1. clean α-Al2O3(0001) surface, surface Al atom (bonded to 3 O, and to O of the adsorbate; 0.3 Å above the adsorbate-free surface's top heavy atom) beside intact adsorbed EtCOOH, adsorbed at a surface density of 0.73 × 10¹⁴ per cm²: HSE06 ΔSCF on r2SCAN+rVV10 geometries (remark: at best metastable, as a reacted form is lower) E_B(Al 2p3/2) − E_B(substrate Al 2p3/2) -0.07 eV